Calculated properties

[rSCAN] TiSnSe4, sheet, +4% biaxial strain in its plane (remark: doubtful): density of states within about 0.2 eV of the Fermi energy = 0.242 states/eV per atom
[PW91] CaCu2O4Sr (#139), -0.5% equibiaxial strain in (001): density of states within about 0.2 eV of the Fermi energy = 0.188 states/eV per atom, E_strained − E_unstrained = 0.867 meV per atom, average in-plane stress (tensile positive) = -1.916 GPa
[GGA-PBE] AsCu2Ru2Sb (#99), keeping the Cu2Fe2AsSb lattice: density of states within about 0.2 eV of the Fermi energy = 0.508 states/eV per atom
[vdW-DF2] C3Si2Zr (#156): density of states within about 0.2 eV of the Fermi energy = 0.310 states/eV per atom
[LDA] CaCu5-type Cu5La: density of states within about 0.2 eV of the Fermi energy = 0.681 states/eV per atom
[GGA-PBEsol] GeSi3TiZr (#5): density of states within about 0.2 eV of the Fermi energy = 0.358 states/eV per atom
[PBE+D3(BJ)] AlAs3La2 (#187), under an applied pressure of 0.5 GPa: density of states within about 0.2 eV of the Fermi energy = 0.497 states/eV per atom
[GGA-PBEsol] ordered MnSe0.5Te0.5 (#187), -2.4% equibiaxial strain in (0001) (remark: doubtful): density of states within about 0.2 eV of the Fermi energy = 0.144 states/eV per atom